Computed values

* LaAc₃N₄ (Cmmm): r2SCAN imaginary part of the dielectric constant due to interband transitions at 3 eV 2.8, imaginary part of the dielectric constant due to interband transitions at 5 eV 5.3